Calculated properties

With scalar-relativistic Hartree-Fock, we obtain for a neutral In atom interacting with a neutral Au atom in vacuum (lowest electronic state found, relative to the separated-atom limit) (remark: not checked against measurements) an interaction energy (0.4 Å apart) of 8476.5 eV, an interaction energy (0.45 Å apart) of 5908.9 eV, an interaction energy (0.5 Å apart) of 4258.2 eV, an interaction energy (0.6 Å apart) of 2373.9 eV, an interaction energy (0.7 Å apart) of 1371.5 eV and an interaction energy (0.8 Å apart) of 813.8 eV.